Crystal & Space group & Case & Method & Result & lab value \\
\hline
ilmenite-type LiNbO3 & R-3 & -2.4% biaxial strain in the (0001) plane & PET-OMat-S (machine-learned potential) & lowest Γ-point phonon frequency excluding acoustic modes (imaginary reported as negative) 165.3 cm^-1 & - \\
Mg5 O7 Zn2 & Immm & - & SevenNet-l3i5 (machine-learned potential) & lowest Γ-point phonon frequency excluding acoustic modes (imaginary reported as negative) 107.9 cm^-1 & - \\
HfO2 & P21/c & on the lattice of TiO2 & DFT (PBEsol) & lowest Γ-point phonon frequency excluding acoustic modes (imaginary reported as negative) 148.8 cm^-1; ε$_∞$ (isotropic average) 5.095; directionally averaged long-wavelength refractive index 2.257 & unstrained HfO2 (phase not stated): electronic permittivity = 4 (from refractive index squared), refractive index = 1.95 (infrared) \\
ordered Si$_{0.5}$Sn$_{0.5}$ & Imm2 & - & SevenNet-0 (machine-learned potential) & lowest Γ-point phonon frequency excluding acoustic modes (imaginary reported as negative) 56.99 cm^-1 & - \\